Computed values

V6MnGa (space group R-3m), (01-18) surface by r2SCAN meta-GGA -> vacuum work function 4.6 eV
silver magnesium hafnium oxide AgMg$_{15}$Hf$_{8}$O$_{32}$ (space group Cm) by r2SCAN meta-GGA (remark: the magnetic order is undecided) -> largest atomic magnetic moment 0.41 μ_B, magnetization 0.02 T, FM stabilisation energy against the most favourable competing order 0.0 meV per magnetic atom
strontium gallium antimonide Sr$_{4}$GaSb (space group Pnma), (210)-oriented surface by r2SCAN+rVV10 -> specific surface energy 0.6 J/m^2
CrB-type nickel monoboride(010), spin polarization neglected by r2SCAN meta-GGA -> vacuum work function 5.1 eV